First-principles data

Ge2Si4C (space group Cm) ((010) in-plane biaxial strain of -1%) was studied in r2SCAN, where its electronic density of states near the Fermi level (within about 0.4 eV) equals 0.052 states/eV per atom. Within PBE, antiperovskite La3InN (space group Pm-3m) is found to have a ΔE_f of -0.88 eV per atom.